Simulation summary

With DFT (r2SCAN), we obtain for the (10-1) surface plane of Li4MoO5 (lithium molybdenum oxide) (space group P-1, triclinic) a surface formation energy of 0.69 J m⁻². Calculations on the (10-1) surface plane of N7O4Si9 (space group P2_1, monoclinic) with DFT (r2SCAN) yield a surface formation energy of 2.49 J m⁻².